Relaxed structures from a DFT study of these cases:
- O on C's site with added H near the interface of nitrided SiO2 on the polar faces of 4H-SiC
- O on C's site near the interface of nitrided SiO2 on the polar faces of 4H-SiC

They can include metastable forms and reference structures, such as a clean host or a free molecule. Learned potentials proposed many of the starting structures, and made any amorphous part.

A periodic cell (C82H4N13O63Si122, net moment 1 μB), relaxed in r2SCAN:
284
Lattice="11.0972 0 0 -0.4268 11.089 0 -0.4669 -0.38 26.8402" pbc="T T T"
C 7.979 0.701 0.537
C 2.022 2.06 0.704
C 6.338 6.514 0.749
C 3.284 7.287 0.683
C 0.205 7.948 0.677
C 10.124 2.939 0.788
C 1.212 5.059 0.848
N 5.003 1.378 0.909
N 8.37 8.783 0.875
N 5.403 9.563 0.851
N 2.446 10.249 0.925
N 10.537 10.97 0.885
N 7.092 3.607 0.963
N 4.193 4.284 0.957
N 9.245 5.822 0.995
Si 7.1 10.004 1.244
Si 1.572 0.324 1.347
Si 9.722 1.134 1.298
Si 6.676 1.903 1.344
Si 3.756 2.589 1.349
Si 5.026 7.85 1.269
Si 1.991 8.55 1.318
Si 10.04 9.288 1.285
Si 4.137 10.757 1.344
Si 0.76 3.335 1.413
Si 8.773 4.135 1.426
Si 5.84 4.775 1.429
Si 2.944 5.512 1.412
Si 8.046 7.074 1.398
Si -0.164 6.248 1.454
C 1.573 0.38 3.232
C 9.674 1.133 3.199
C 6.706 1.857 3.234
C 3.711 2.592 3.244
C 4.994 7.768 3.183
C 1.99 8.492 3.211
C 10.119 9.237 3.196
C 7.127 10.025 3.174
C 4.142 10.732 3.227
C 0.742 3.339 3.277
C 8.828 4.086 3.295
C 5.854 4.826 3.297
C 2.883 5.557 3.277
C -0.127 6.284 3.301
C 7.978 7.055 3.273
Si 3.713 9.004 3.839
Si 8.834 10.486 3.838
Si 6.276 0.139 3.864
Si 3.288 0.87 3.868
Si 0.288 1.611 3.86
Si 8.402 2.351 3.886
Si 5.423 3.087 3.893
Si 2.451 3.825 3.903
Si 10.543 4.561 3.917
Si 7.554 5.327 3.918
Si 4.58 6.061 3.896
Si 1.586 6.773 3.88
Si 9.689 7.537 3.898
Si 6.698 8.296 3.852
Si 0.716 9.736 3.851
C 0.281 1.622 5.739
C 3.716 8.998 5.737
C 0.725 9.735 5.742
C 8.833 10.48 5.749
C 6.277 0.136 5.762
C 3.292 0.875 5.754
C 8.406 2.349 5.785
C 5.429 3.091 5.787
C 2.446 3.828 5.792
C 10.544 4.57 5.801
C 7.555 5.324 5.802
C 4.578 6.061 5.788
C 1.582 6.764 5.756
C 9.689 7.536 5.788
C 6.695 8.281 5.765
Si 1.568 0.392 6.329
Si 2.009 8.484 6.348
Si 9.689 1.109 6.392
Si 6.7 1.852 6.412
Si 3.724 2.591 6.403
Si 0.73 3.333 6.402
Si 8.83 4.082 6.406
Si 5.849 4.822 6.417
Si 2.871 5.558 6.405
Si -0.126 6.306 6.408
Si 7.98 7.051 6.413
Si 4.991 7.786 6.405
Si 10.12 9.261 6.401
Si 7.123 10 6.4
Si 4.135 10.725 6.385
C 1.558 0.431 8.163
C 2.02 8.433 8.192
C 9.695 1.098 8.283
C 6.695 1.853 8.315
C 3.733 2.598 8.296
C 0.734 3.342 8.296
C 8.824 4.088 8.285
C 5.846 4.822 8.313
C 2.879 5.554 8.297
C -0.129 6.321 8.295
C 7.982 7.047 8.314
C 4.993 7.779 8.31
C 10.119 9.265 8.3
C 7.114 9.995 8.307
C 4.116 10.719 8.276
Si 2.311 10.191 8.767
Si -0.066 -0.116 8.931
Si 7.99 0.627 8.931
Si 4.976 1.338 8.93
Si 2.033 2.068 8.868
Si 10.093 2.833 8.865
Si 7.125 3.587 8.932
Si 4.141 4.322 8.943
Si 1.159 5.1 8.887
Si 9.275 5.811 8.928
Si 6.271 6.55 8.94
Si 3.282 7.287 8.923
Si 0.329 8.063 8.94
Si 8.414 8.779 8.932
Si 5.388 9.507 8.935
H 1.17 9.87 9.759
C 10.088 2.836 10.724
C 7.992 0.632 10.843
C 2.058 2.018 10.762
C 7.13 3.593 10.837
C 1.168 5.097 10.761
C 9.275 5.809 10.842
C 6.269 6.551 10.847
C 8.409 8.787 10.842
C -0.078 -0.093 10.873
C 4.966 1.341 10.855
C 4.14 4.334 10.865
C 3.264 7.319 10.866
C 0.302 8.034 10.883
C 5.37 9.497 10.866
Si 0.734 3.319 11.162
Si 8.865 4.066 11.442
Si 7.989 7.053 11.445
Si 9.714 1.151 11.457
Si 6.699 1.866 11.456
Si 3.702 2.604 11.481
Si 5.862 4.824 11.485
Si 2.836 5.551 11.499
Si -0.114 6.272 11.505
Si 4.983 7.755 11.508
Si 10.117 9.285 11.496
Si 7.112 10.007 11.47
O 2.436 10.255 11.453
Si 1.557 0.428 11.628
Si 1.968 8.457 11.594
Si 4.171 10.742 11.567
C 0.737 3.319 12.893
C 6.684 1.884 13.332
C 7.999 7.061 13.315
C 9.723 1.177 13.36
C 3.688 2.611 13.399
C 8.9 4.054 13.367
C 5.903 4.834 13.404
C 2.824 5.506 13.444
C 4.969 7.724 13.436
C 1.968 8.468 13.447
C 10.116 9.314 13.415
C 7.113 10.012 13.365
C 4.157 10.717 13.435
C -0.129 6.251 13.466
C 1.582 0.432 13.575
Si 8.406 2.366 13.946
Si 2.211 3.74 13.909
Si -0.378 4.388 13.911
Si 7.661 5.333 13.937
Si 6.276 0.167 13.998
Si 0.344 1.854 13.951
Si 5.427 3.132 14.011
Si 9.676 7.581 13.98
Si 6.704 8.264 13.991
Si 3.696 8.976 13.993
Si 8.807 10.558 13.97
Si 3.34 0.9 14.072
Si 4.553 5.962 14.07
Si 1.562 6.715 14.131
Si 0.711 9.74 14.132
C 0.728 3.324 15.219
H 6.712 8.256 15.472
O 8.4 2.207 15.589
O 7.946 5.453 15.555
O 3.495 8.924 15.613
O 8.566 10.749 15.608
N 6.323 0.423 15.737
O 3.651 0.985 15.691
O 4.549 5.686 15.712
N 9.506 7.771 15.694
N 5.388 3.114 15.773
N 1.627 6.777 15.905
N 0.738 9.419 15.872
Si 7.946 0.771 16.229
Si 5.081 1.482 16.335
H 0.71 3.309 16.308
Si 2.133 8.418 16.342
Si 8.979 6.317 16.454
O 10.345 5.437 16.735
Si -0.63 8.767 16.738
Si 5.009 4.504 16.751
Si 0.599 6.244 17.217
O 6.118 5.178 17.734
O 7.947 0.886 17.807
O 3.905 3.937 17.84
O 8.215 6.779 17.771
O 0.02 7.675 17.762
O 2.592 8.393 17.868
O 9.74 9.682 17.856
O 4.936 1.541 17.951
Si 6.868 6.356 18.544
O 1.157 5.645 18.637
O 5.948 7.682 18.701
O 0.289 0.641 18.828
Si 3.999 2.605 18.776
O 2.525 1.981 18.978
Si 10.009 10.472 19.238
Si 7.628 0.395 19.306
O 6.037 10.346 19.337
Si 2.472 8.846 19.399
O 2.079 10.414 19.391
Si 1.726 0.734 19.581
O 9.011 -0.226 19.824
Si 5.541 8.843 19.759
O 7.429 5.814 19.951
O 3.954 8.783 20.029
O 10.137 6.221 20.132
Si 0.68 6.37 20.052
O 1.435 7.827 20.131
O 7.403 1.744 20.162
O 4.622 2.844 20.236
O -0.374 9.801 20.568
Si 8.8 5.529 20.768
O 8.921 3.901 20.885
O 6.246 8.445 21.149
O 1.41 0.863 21.178
Si 7.916 2.716 21.366
O 1.187 5.629 21.403
Si 5.122 2.628 21.756
Si 0.207 10.668 21.837
O 6.545 3.389 21.932
O 5.423 1.078 22.147
O 8.567 6.159 22.227
O 7.582 10.435 22.17
O 8.657 1.839 22.511
Si 6.6 9.209 22.514
O 10.521 0.035 22.779
O 3.973 3.126 22.759
O 1.264 9.898 22.795
Si 8.968 0.328 23.012
Si 1.286 5.778 23.006
O 5.29 9.808 23.237
O 2.34 6.924 23.435
Si 5.269 0.24 23.525
Si 7.72 6.619 23.502
O 7.327 8.173 23.473
O 1.821 4.375 23.572
O 6.389 5.709 23.658
O -0.111 6.131 23.726
O 3.709 0.231 23.865
Si 3.178 3.663 24.049
Si 2.032 10.357 24.156
O 8.621 0.007 24.577
O 4.586 7.318 24.684
O 6.137 0.865 24.763
O 4.197 4.68 24.784
Si 5.293 5.863 24.826
O 8.626 6.534 24.816
Si 2.989 7.524 24.781
O 2.574 9.06 24.926
O 1.494 0.129 25.115
O 2.646 2.526 25.068
Si 10.117 6.049 25.091
O -0.061 2.157 25.196
O 8.261 2.366 25.339
O 9.974 4.465 25.446
Si 7.593 0.864 25.51
Si 1.414 1.65 25.674
Si 9.726 2.909 25.811
O 2.523 6.697 26.106
O -0.29 7.145 26.107
O 6.133 5.865 26.199
H 0.791 4.687 26.598

A periodic cell (C82H4N13O63Si122, charge +3), relaxed in r2SCAN:
284
Lattice="11.0972 0 0 -0.4268 11.089 0 -0.4669 -0.38 26.8402" pbc="T T T"
C 7.997 0.705 0.546
C 2.035 2.06 0.72
C 3.294 7.289 0.691
C 0.217 7.949 0.688
C 10.139 2.942 0.801
C 6.353 6.514 0.752
N 5.016 1.379 0.931
C 1.224 5.056 0.872
N 8.386 8.787 0.892
N 5.417 9.569 0.87
N 2.459 10.251 0.95
N 10.553 10.972 0.908
N 7.106 3.609 0.981
N 4.204 4.283 0.981
N 9.26 5.822 1.016
Si 7.116 10.011 1.239
Si 9.739 1.139 1.301
Si 6.693 1.904 1.343
Si 5.038 7.852 1.26
Si 2.002 8.551 1.323
Si 10.057 9.29 1.288
Si 4.149 10.76 1.349
Si 1.586 0.327 1.352
Si 3.765 2.588 1.353
Si 0.772 3.33 1.425
Si 8.788 4.135 1.426
Si 5.853 4.778 1.43
Si 2.955 5.514 1.417
Si 8.06 7.076 1.395
Si -0.149 6.248 1.46
C 9.697 1.136 3.224
C 6.721 1.859 3.249
C 5.005 7.77 3.192
C 2.001 8.496 3.234
C 10.137 9.24 3.22
C 7.143 10.029 3.185
C 1.588 0.379 3.258
C 3.721 2.591 3.266
C 0.754 3.331 3.307
C 8.842 4.087 3.308
C 5.866 4.827 3.31
C 2.891 5.56 3.297
C -0.111 6.284 3.323
C 7.993 7.056 3.284
C 4.153 10.734 3.251
Si 6.711 8.297 3.84
Si 3.723 9.002 3.838
Si 8.85 10.49 3.837
Si 6.291 0.14 3.857
Si 3.296 0.869 3.88
Si 0.313 1.602 3.887
Si 8.419 2.353 3.884
Si 5.433 3.088 3.89
Si 2.462 3.827 3.906
Si 10.557 4.559 3.92
Si 7.569 5.327 3.914
Si 4.591 6.062 3.89
Si 1.6 6.781 3.891
Si 9.702 7.538 3.898
Si 0.733 9.742 3.864
C 6.295 0.137 5.77
C 3.302 0.87 5.797
C 0.319 1.602 5.811
C 8.426 2.351 5.796
C 5.433 3.09 5.799
C 2.452 3.83 5.81
C 10.559 4.565 5.819
C 7.569 5.322 5.812
C 4.584 6.06 5.796
C 1.595 6.78 5.795
C 9.704 7.538 5.804
C 6.708 8.282 5.764
C 3.724 8.999 5.76
C 0.742 9.74 5.786
C 8.852 10.487 5.763
Si 1.605 0.367 6.406
Si 9.703 1.115 6.399
Si 6.716 1.859 6.39
Si 3.725 2.597 6.406
Si 0.745 3.334 6.413
Si 8.845 4.082 6.404
Si 5.859 4.824 6.398
Si 2.879 5.556 6.401
Si -0.116 6.299 6.402
Si 7.989 7.052 6.398
Si 5.008 7.781 6.386
Si 2.02 8.499 6.371
Si 10.129 9.264 6.397
Si 7.145 9.998 6.379
Si 4.167 10.725 6.36
C 9.71 1.119 8.312
C 6.708 1.863 8.297
C 3.716 2.597 8.323
C 0.741 3.334 8.326
C 8.838 4.09 8.306
C 5.851 4.825 8.302
C 2.872 5.549 8.313
C -0.118 6.306 8.309
C 7.991 7.055 8.309
C 5.007 7.775 8.298
C 2.019 8.485 8.288
C 10.135 9.275 8.315
C 7.149 9.998 8.29
C 4.179 10.719 8.277
C 1.631 0.35 8.372
Si 2.508 10.172 8.82
Si 7.989 0.633 8.91
Si 5 1.362 8.89
Si 2.014 2.097 8.95
Si 10.113 2.855 8.902
Si 7.126 3.595 8.906
Si 4.156 4.325 8.924
Si 1.159 5.079 8.916
Si 9.269 5.82 8.918
Si 6.286 6.548 8.921
Si 3.312 7.264 8.912
Si 0.3 8.032 8.914
Si 8.428 8.78 8.924
Si 5.458 9.485 8.91
Si -0.099 -0.1 8.955
O 2.839 9.822 10.543
C 7.954 0.648 10.814
C 4.943 1.323 10.8
C 10.087 2.878 10.808
C 7.105 3.598 10.807
C 1.144 5.118 10.845
C 9.271 5.839 10.834
C 6.287 6.551 10.831
C 3.314 7.246 10.843
C 0.317 8.085 10.838
C 8.439 8.801 10.833
C 5.467 9.472 10.832
C -0.137 -0.053 10.882
C 1.968 2.168 10.885
C 4.152 4.319 10.85
Si 9.638 1.165 11.423
Si 6.673 1.878 11.419
Si 3.714 2.592 11.419
Si 0.667 3.407 11.366
Si 8.808 4.107 11.405
Si 2.873 5.556 11.43
Si 7.988 7.082 11.433
Si 2.03 8.425 11.439
Si 7.143 10.009 11.448
Si 4.216 10.685 11.415
Si 5.866 4.839 11.465
Si -0.136 6.343 11.48
Si 5.019 7.752 11.486
Si 10.123 9.317 11.489
Si 1.365 0.626 11.75
H 2.038 10.823 11.809
C 9.629 1.192 13.305
C 6.652 1.909 13.287
C 0.782 3.41 13.29
C 8.805 4.097 13.299
C 7.976 7.11 13.303
C 1.961 8.561 13.316
C 7.076 10.042 13.336
C 4.064 10.738 13.302
C 3.748 2.618 13.351
C 5.889 4.871 13.387
C 2.868 5.613 13.406
C -0.163 6.346 13.444
C 4.967 7.768 13.411
C 10.09 9.365 13.397
Si 2.501 3.875 13.584
C 1.47 0.518 13.72
Si 6.221 0.193 13.94
Si 8.343 2.397 13.925
Si 10.466 4.604 13.89
Si 7.617 5.399 13.926
Si 3.671 9.012 13.928
Si 3.288 0.922 14.048
Si 0.142 1.725 14.012
Si 5.464 3.168 14.011
Si 9.628 7.663 13.987
Si 6.682 8.311 13.987
Si 8.749 10.573 13.957
Si 4.595 6.033 14.077
Si 1.544 6.795 14.094
Si 0.68 9.771 14.122
C 0.169 3.32 14.931
O 7.979 5.479 15.522
H 6.689 8.3 15.466
O 3.465 8.984 15.539
O 3.637 1.026 15.638
O 8.343 2.225 15.553
O 8.539 10.788 15.581
N 6.272 0.436 15.672
N 5.38 3.144 15.749
H 0.935 3.528 15.684
O 4.547 5.713 15.694
N 9.478 7.828 15.687
N 1.639 6.82 15.848
N 0.736 9.428 15.833
Si 7.892 0.785 16.213
Si 5.062 1.508 16.32
Si 2.142 8.459 16.33
Si 8.983 6.36 16.455
O 10.377 5.486 16.651
Si -0.637 8.814 16.734
Si 5.018 4.537 16.761
Si 0.615 6.288 17.204
O 6.14 5.214 17.702
O 0.028 7.712 17.723
O 7.869 0.904 17.776
O 3.909 3.955 17.82
O 8.226 6.796 17.768
O 2.617 8.4 17.835
O 9.756 9.741 17.833
O 4.92 1.563 17.919
O 1.163 5.673 18.603
Si 6.875 6.383 18.561
O 5.952 7.704 18.695
O 0.28 0.689 18.826
Si 3.994 2.623 18.781
O 2.519 2 18.935
Si 10.008 10.517 19.242
Si 7.598 0.417 19.303
O 2.061 10.428 19.311
O 6.013 10.366 19.322
Si 2.47 8.866 19.379
Si 1.729 0.754 19.564
O 8.991 -0.204 19.779
Si 5.536 8.862 19.765
O 7.442 5.825 19.947
O 3.944 8.799 20.012
O 7.394 1.771 20.142
O 10.148 6.217 20.106
Si 0.686 6.379 20.053
O 1.422 7.847 20.084
O 4.619 2.847 20.23
O -0.376 9.841 20.561
Si 8.813 5.53 20.772
O 8.928 3.905 20.869
O 6.246 8.466 21.146
O 1.457 0.866 21.163
Si 7.91 2.734 21.36
O 1.207 5.655 21.399
Si 5.125 2.643 21.761
Si 0.223 10.696 21.839
O 6.541 3.418 21.911
O 5.439 1.097 22.154
O 8.585 6.161 22.226
O 7.621 10.433 22.152
O 8.636 1.852 22.507
Si 6.624 9.222 22.513
O 10.541 0.096 22.766
O 3.973 3.138 22.758
O 1.265 9.912 22.798
Si 8.98 0.346 23.001
Si 1.306 5.788 23.01
O 5.323 9.829 23.244
O 2.372 6.921 23.443
Si 5.282 0.253 23.531
Si 7.735 6.625 23.502
O 7.347 8.178 23.465
O 1.825 4.378 23.572
O 6.401 5.72 23.665
O -0.09 6.148 23.731
O 3.721 0.232 23.866
Si 3.185 3.673 24.053
Si 2.044 10.36 24.159
O 8.631 0.022 24.567
O 4.603 7.326 24.735
O 6.141 0.881 24.779
O 4.205 4.689 24.794
Si 5.307 5.865 24.833
O 8.64 6.536 24.82
Si 3.003 7.528 24.793
O 2.578 9.061 24.936
O 1.513 0.13 25.134
O 2.66 2.539 25.085
Si 10.133 6.059 25.089
O -0.047 2.16 25.212
O 8.274 2.38 25.356
Si 7.606 0.877 25.5
O 10 4.478 25.469
Si 1.431 1.654 25.674
Si 9.743 2.919 25.813
O 2.518 6.704 26.121
O -0.281 7.146 26.125
O 6.153 5.845 26.212
H 0.796 4.678 26.621

A periodic cell (C82H4N13O63Si122, charge +3), relaxed in r2SCAN:
284
Lattice="11.0972 0 0 -0.4268 11.089 0 -0.4669 -0.38 26.8402" pbc="T T T"
C 7.988 0.717 0.541
C 2.028 2.074 0.709
C 6.348 6.527 0.744
C 3.288 7.301 0.681
C 0.211 7.963 0.674
C 10.132 2.954 0.791
N 5.008 1.394 0.921
C 1.22 5.072 0.862
N 8.377 8.801 0.883
N 5.409 9.582 0.861
N 2.453 10.266 0.941
N 10.545 10.986 0.895
N 7.099 3.622 0.974
N 4.197 4.3 0.973
N 9.254 5.838 1.01
Si 5.033 7.865 1.249
Si 7.107 10.025 1.229
Si 1.578 0.342 1.335
Si 9.729 1.153 1.287
Si 6.686 1.917 1.333
Si 3.758 2.604 1.339
Si 1.997 8.565 1.307
Si 10.048 9.303 1.271
Si 4.143 10.774 1.335
Si 0.766 3.346 1.409
Si 8.782 4.149 1.415
Si 5.846 4.793 1.421
Si 2.949 5.53 1.409
Si -0.155 6.264 1.448
Si 8.053 7.09 1.386
C 1.58 0.394 3.243
C 9.686 1.149 3.209
C 6.713 1.873 3.239
C 5 7.785 3.186
C 1.996 8.511 3.221
C 10.127 9.253 3.203
C 7.133 10.041 3.178
C 4.147 10.749 3.24
C 3.717 2.609 3.253
C 0.748 3.35 3.291
C 8.835 4.103 3.298
C 5.86 4.843 3.301
C 2.886 5.577 3.292
C -0.116 6.301 3.314
C 7.985 7.071 3.275
Si 6.284 0.156 3.849
Si 6.704 8.311 3.838
Si 3.719 9.018 3.824
Si 0.722 9.753 3.837
Si 8.839 10.502 3.821
Si 3.291 0.888 3.857
Si 0.299 1.622 3.858
Si 8.41 2.369 3.871
Si 5.43 3.105 3.88
Si 2.457 3.844 3.895
Si 10.55 4.576 3.908
Si 7.561 5.343 3.905
Si 4.588 6.077 3.886
Si 1.594 6.797 3.88
Si 9.693 7.552 3.886
C 8.837 10.497 5.746
C 6.289 0.155 5.773
C 3.295 0.891 5.774
C 0.297 1.628 5.772
C 8.415 2.367 5.782
C 5.436 3.108 5.787
C 2.45 3.849 5.798
C 10.553 4.586 5.808
C 7.562 5.339 5.803
C 4.582 6.077 5.792
C 1.59 6.799 5.795
C 9.693 7.552 5.792
C 6.701 8.295 5.768
C 3.722 9.018 5.754
C 0.729 9.752 5.757
Si 1.578 0.395 6.327
Si 2.015 8.523 6.34
Si 4.158 10.748 6.337
Si 9.687 1.125 6.372
Si 6.712 1.878 6.396
Si 3.734 2.621 6.389
Si 0.74 3.353 6.392
Si 8.835 4.099 6.391
Si 5.857 4.839 6.404
Si 2.882 5.576 6.399
Si -0.128 6.32 6.394
Si 7.984 7.061 6.402
Si 5.005 7.794 6.392
Si 10.113 9.277 6.377
Si 7.135 10.009 6.385
C 1.582 0.391 8.268
C 9.692 1.12 8.271
C 6.71 1.874 8.307
C 3.738 2.622 8.292
C 0.74 3.347 8.3
C 8.831 4.102 8.283
C 5.851 4.837 8.311
C 2.876 5.581 8.306
C -0.125 6.332 8.308
C 7.991 7.056 8.322
C 4.999 7.791 8.307
C 2.017 8.526 8.301
C 10.118 9.287 8.291
C 7.129 10.008 8.301
C 4.159 10.748 8.301
Si 2.445 10.257 8.61
Si -0.125 -0.085 8.912
Si 7.989 0.641 8.925
Si 5.004 1.397 8.924
Si 2.049 2.104 8.874
Si 10.091 2.851 8.86
Si 7.131 3.606 8.925
Si 4.152 4.349 8.942
Si 1.162 5.104 8.882
Si 9.273 5.811 8.924
Si 6.281 6.557 8.939
Si 3.306 7.293 8.937
Si 0.289 8.061 8.894
Si 8.413 8.785 8.928
Si 5.433 9.498 8.93
C 10.083 2.846 10.722
C -0.08 -0.045 10.837
C 7.994 0.639 10.836
C 4.976 1.367 10.834
C 2.077 2.037 10.755
C 7.116 3.596 10.834
C 1.181 5.072 10.764
C 6.282 6.56 10.846
C 0.37 8.311 10.787
C 8.424 8.793 10.836
C 5.387 9.5 10.846
C 4.144 4.354 10.863
C 9.26 5.784 10.853
C 3.275 7.322 10.86
O 2.466 10.267 11.058
Si 0.739 3.284 11.166
Si 9.701 1.171 11.455
Si 6.704 1.874 11.46
Si 3.718 2.627 11.486
Si 8.825 4.025 11.463
Si 5.864 4.838 11.498
Si 2.85 5.558 11.518
Si 7.991 7.064 11.463
H 0.198 7.467 11.479
Si 5.002 7.758 11.516
Si 2.048 8.531 11.539
Si 10.088 9.379 11.494
Si 7.122 10.013 11.472
Si 4.228 10.772 11.524
Si 1.543 0.47 11.579
Si -0.209 5.834 11.667
C 0.722 3.329 12.898
C 6.677 1.885 13.323
C 7.994 7.061 13.316
C 9.723 1.17 13.352
C 3.688 2.62 13.384
C 8.891 4.04 13.386
C 5.903 4.838 13.406
C 2.824 5.509 13.441
C 4.968 7.727 13.43
C 1.967 8.5 13.373
C 10.114 9.319 13.389
C 7.104 10.011 13.355
C 4.132 10.718 13.366
C 1.602 0.414 13.498
C -0.138 6.22 13.501
Si 0.346 1.831 13.929
Si 2.216 3.736 13.912
Si 6.264 0.169 13.987
Si 3.344 0.907 14.039
Si 8.392 2.349 13.963
Si 5.427 3.138 14.027
Si -0.394 4.337 13.999
Si 7.654 5.334 13.957
Si 9.654 7.596 13.987
Si 6.698 8.268 14.002
Si 3.695 8.982 13.964
Si 8.793 10.555 13.977
Si 4.557 5.963 14.089
Si 1.58 6.726 14.123
Si 0.709 9.743 14.105
C 0.752 3.266 15.23
H 6.704 8.263 15.48
O 3.64 0.977 15.648
O 8.389 2.182 15.591
O 7.961 5.463 15.555
O 3.474 8.967 15.568
O 8.547 10.738 15.599
N 6.296 0.413 15.713
O 4.541 5.679 15.711
N 9.497 7.797 15.68
N 5.379 3.112 15.771
N 0.732 9.439 15.827
N 1.64 6.815 15.871
Si 7.92 0.749 16.246
Si 5.058 1.477 16.337
H 0.742 3.229 16.319
Si 2.132 8.457 16.34
Si 8.99 6.334 16.463
O 10.376 5.458 16.665
Si -0.634 8.799 16.73
Si 5.017 4.508 16.776
Si 0.618 6.263 17.206
O 6.141 5.197 17.714
O 0.032 7.696 17.719
O 7.903 0.869 17.81
O 3.916 3.937 17.846
O 8.234 6.789 17.774
O 2.599 8.431 17.849
O 9.755 9.714 17.84
O 4.905 1.53 17.938
O 1.166 5.66 18.613
Si 6.882 6.366 18.561
O 5.965 7.691 18.704
O 0.29 0.656 18.834
Si 3.994 2.604 18.797
O 2.515 1.998 18.982
Si 10.016 10.485 19.249
Si 7.617 0.391 19.332
Si 2.474 8.864 19.4
O 6.022 10.35 19.352
O 2.084 10.43 19.38
Si 1.725 0.747 19.595
O 9.006 -0.24 19.812
Si 5.542 8.842 19.775
O 7.448 5.808 19.95
O 3.952 8.771 20.021
O 10.152 6.213 20.114
Si 0.69 6.371 20.053
O 1.428 7.836 20.097
O 7.418 1.751 20.165
O 4.641 2.836 20.238
O -0.365 9.808 20.567
Si 8.818 5.527 20.776
O 8.939 3.903 20.892
O 1.418 0.863 21.19
O 6.243 8.443 21.164
Si 7.93 2.723 21.375
O 1.211 5.642 21.399
Si 5.137 2.633 21.767
Si 0.214 10.667 21.848
O 6.558 3.396 21.935
O 5.433 1.083 22.157
O 8.585 6.173 22.226
O 7.581 10.445 22.168
O 8.668 1.844 22.521
Si 6.605 9.216 22.524
O 10.525 0.029 22.786
O 3.985 3.135 22.763
O 1.27 9.896 22.805
Si 8.974 0.33 23.01
Si 1.309 5.787 23.005
O 5.298 9.813 23.256
O 2.371 6.926 23.438
Si 5.272 0.244 23.533
Si 7.734 6.633 23.499
O 7.344 8.187 23.481
O 1.832 4.382 23.578
O 6.4 5.726 23.66
O -0.087 6.149 23.726
O 3.713 0.235 23.878
Si 3.192 3.673 24.051
Si 2.038 10.357 24.163
O 8.627 0.018 24.581
O 4.6 7.329 24.737
O 6.133 0.877 24.778
O 4.209 4.689 24.798
Si 5.307 5.869 24.827
O 8.638 6.54 24.818
Si 3 7.531 24.788
O 2.574 9.062 24.949
O 1.504 0.131 25.134
O 2.661 2.541 25.083
Si 10.132 6.064 25.079
O -0.054 2.165 25.201
O 8.264 2.385 25.35
Si 7.597 0.881 25.494
O 9.996 4.484 25.465
Si 1.425 1.66 25.662
Si 9.736 2.925 25.799
O 2.515 6.702 26.116
O -0.282 7.155 26.116
O 6.155 5.855 26.206
H 0.795 4.698 26.611
